DFT results

H-Si(110) surface with each top Si atom singly terminated, etch step (*Si)(*SiH)2SiH + NH3(g) → (*Si)(*SiH)SiH(NH2) + *SiH2 (NH3 breaking the Si-Si chain bond), periodic slab with a lateral area of 1.25 nm² by transition-state theory on HSE06-D3(BJ)//r²SCAN+rVV10 (remark: r2SCAN+rVV10 missed its lab check on barriers) => log10 of the elementary-step rate per free surface site in s⁻¹ from the gas at p = 1 Torr and T = 25 °C -24.5, log10 of the elementary-step rate per free surface site in s⁻¹ from the gas at p = 1 Torr and T = 250 °C -12.9, log10 of the elementary-step rate per free surface site in s⁻¹ from the gas at p = 1 Torr and T = 600 °C -6.6, decadic logarithm of the barrier-crossing rate constant in s⁻¹ from the adsorbed state at 25 °C -18.3
Si0.5Ge0.5(100)-2×1 with one H saturating the dangling bond of each dimer atom, etch step (*Ge)(*GeH)(*Si)Si(OH) + H2O(g) → (*Ge)(*Si)Si(OH)2 + *GeH2 (H2O breaking the Si-Ge dimer bond), silicon atom with starting bonds of 1.66 Å to oxygen, 2.36 Å to silicon and 2.40 and 2.46 Å to germanium, losing the 2.46 Å bond, 1.22 nm² simulation cell by transition-state theory on RPBE//r²SCAN+rVV10 (remark: r2SCAN+rVV10 missed its lab check on barriers; one random arrangement of the alloy) => log10 of the elementary-step rate per free surface site in s⁻¹ from the gas at p = 1 Torr and T = 25 °C -19.4, log10 of the elementary-step rate per free surface site in s⁻¹ from the gas at p = 1 Torr and T = 250 °C -9.9, log10 of the elementary-step rate per free surface site in s⁻¹ from the gas at p = 1 Torr and T = 600 °C -4.8, decadic logarithm of the barrier-crossing rate constant in s⁻¹ from the adsorbed state at 25 °C -11.6
α-cristobalite SiO2(101) with 4.9 single Si-OH groups per nm², etch step (*CH2)(*O)2SiF + HF(g) → (*O)2SiF2 + *CH3 (HF breaking the Si-C back bond; CH2 in place of one of the site's O neighbours), lateral cell area of 1.63 nm² by transition-state theory on rev-vdW-DF2//r²SCAN+rVV10 (remark: r2SCAN+rVV10 missed its lab check on barriers) => log10 of the gas-surface reaction rate per open site in s⁻¹ at 1 Torr and 250 °C, gas phase as the initial state -13.2, log10 of the gas-surface reaction rate per open site in s⁻¹ at 1 Torr and 600 °C, gas phase as the initial state -6.8, common logarithm of the elementary-step rate constant in s⁻¹ at 25 °C, referenced to the adsorbed state -25.0, common logarithm of the elementary-step rate constant in s⁻¹ at 250 °C, referenced to the adsorbed state -8.8, common logarithm of the elementary-step rate constant in s⁻¹ at 600 °C, referenced to the adsorbed state -0.2